Simulation summary

Compound, Space group, System, Theory, Remark, Result
α-cristobalite SiO2(101) with a single-silanol density of 4.9 nm⁻², -, "band of the Si-O stretch of O bonded to Hf and Si (mixed with the O-C stretch of CH2 bonded to C and O; one mode per cell) at the reacting site after the step O-H* + Hf(OEt)4 → O-Hf(OEt)3* + EtOH, cell area 1.6 nm²", DFT (PBEsol), such values missed their lab check in r2SCAN+rVV10; the product may have lower forms, harmonic normal-mode frequency 1038 cm-1
otherwise hydrogen-terminated Si(110) surface, -, "band of the rock of SiH2 bonded to C and Ge (mixed with the rock of CH3 bonded to Si; one mode per cell) at the reacting site after the step SiH3CH3(g) → SiH2CH3* + H* (at two bonded surface atoms (bare Ge and bare Ge)), cell area 1.3 nm²", rev-vdW-DF2, the product may have lower forms, harmonic normal-mode frequency 440 cm-1
β-phase Si3N4 (0001) surface with areal densities of 6.0 NH2/nm² and 6.0 NH/nm², -, "band of the twist of NH2 bonded to Hf and Si (mixed with the wag of NH2 bonded to Hf and Si; 2 modes per cell) at the reacting site before the step N-HfCl3* + N2H4 → N-HfCl2(NHNH2)* + HCl (earlier: HfCl4 binds at N-H and loses Cl as HCl), cell area 1.5 nm²", rev-vdW-DF2, such values missed their lab check in r2SCAN+rVV10, intensity-weighted centroid of the harmonic frequencies 953 cm-1
p(2×2)-O on Ru(0001) at a quarter monolayer in hcp hollows, -, "band of the symmetric Ru-O stretch of O bonded to Mo and two Ru (one mode per cell) at the reacting site after the step MoO2Cl2 → MoO2Cl* + Cl*, cell area 1.0 nm²", r2SCAN+rVV10, such values missed their lab check in r2SCAN+rVV10; the product may have lower forms, harmonic normal-mode frequency 435 cm-1
orthorhombic HfO2 (hafnia), "Pca21, no. 29", "C(O)–Si(Hf), charge +1, at a 4-fold site of O, C1 symmetry, local vibrational mode: the 2nd highest of 4, mainly a stretch of O-Si", PBEsol at r2SCAN's lattice, "its lab check passed, but had no case like this", mode frequency (harmonic) 848 cm-1